tetragonal Rb₂AuPuO₆ in I4/mmm, No. 139 was studied in r²SCAN+U, where its volume per atom equals 16.3 A^3/atom.
orthorhombic SrAuGe in Pmmm, No. 47 was studied in r²SCAN, where its ε″ (interband, 3 eV) equals 6.7 and its ε″ (interband, 5 eV) equals 6.6.
Within r²SCAN, monoclinic Ba₂In₂Ge₂As in C2/m, No. 12 is found to have a σ_abs/V for a small spherical nanoparticle in water at λ = 400–700 nm of 14 μm²/μm³ and a σ_abs/V for a small spherical nanoparticle in water at λ = 700–1350 nm of 4.0 μm²/μm³.
tetragonal GeMoO₄ in I4₁md, No. 109 was studied in r²SCAN+U, where its saturation magnetisation μ_0M_s equals 0.37 T.